Simulation summary

hydroxylated wurtzite ZnO(0001) surface with 5.6 OH per nm² in bridge sites, In atom (in C2H6InO; bonded to O and C, and to 2 O of the surface) of the adsorbed product of the step O-InEt2* + H2O → O-InEt(OH)* + C2H6 (earlier: InEt3 binds at O-H and loses Et as C2H6), coverage 0.92 per nm² by PBEsol ΔSCF on r2SCAN+rVV10 geometries (remark: not checked against measurements; the slab has an unscreened polarization field; the product may have lower forms) -> core-level In 3d5/2 binding-energy shift (relative to In bonded to 3 C in gaseous InEt3) -2.41 eV